compound; space group; case; method; remark; result
Al7P5As2; R3m; neutral aluminum monovacancy (site 5 of 7), 56-atom host supercell; LAK; doubtful: the moment doesn't fit the electron count, so bands are partly filled on this k-mesh; "net spin moment of the cell 1.222 μB; largest spin moment on one atom 0.324 μB"
(010) zinc tungstate surface; P2_1/c; 4.7 Å thick layer; r2SCAN; -; surface energy 0.49 J/m2
Ca3Pd2As4; C2/m; -; r2SCAN; -; formation energy -1.01 eV/atom
(010) Y3Cu4Zn2 surface; C2/m; 8.5 Å thick layer; vdW-DF3-opt2; -; density of states within about 0.2 eV of the Fermi level 0.707 states/eV per atom
TaW2; P2_1/m; -; HSE06; -; volume 16.4 Å³/atom
lead hexafluorozirconate; Cmme; -; vdW-DF-C09; -; calculated smallest direct gap 4.914 eV
Y8Zn2In; C2/m; -; PBEsol; -; volume 26.6 Å³/atom
LaIrGe2; Cmcm; -; GAM; doubtful: it includes the strain energy of another functional's geometry; formation energy -0.52 eV/atom
(100) Zr3SiN surface; Cmcm; 3.4 Å thick layer; HSE06; -; density of states within about 0.2 eV of the Fermi level 0.662 states/eV per atom
Lu4AlGa3C4; Cm; -; PET-MAD-S 1.6 (machine-learned potential); -; "transverse speed of sound in a polycrystal 3.191 km/s; elastic Debye temperature 424.6 K"
Sc2CrF8; C2/m; -; HSE06; -; magnetic moment 0.36 μB/atom
Pt9Sn2Bi; P4/mmm; neutral Bi-on-Pt antisite (site 4 of 4), 24-atom cell, from the pure elements; r2SCAN; -; formation energy 2.18 eV